Computed values

NbN [P-6m2], Au in solid solution, rich limits from the elemental reference phases or the onset of spontaneous vacancy formation, neglecting secondary compound phases by PBEsol on r²SCAN geometries (remark: the same calculation in r2SCAN missed its lab check) -> equilibrium activation energy of diffusion by Nb vacancies, from its most stable site (Nb-rich) 5.89 eV, equilibrium activation energy of diffusion by Nb vacancies, from its most stable site (N-rich) 3.22 eV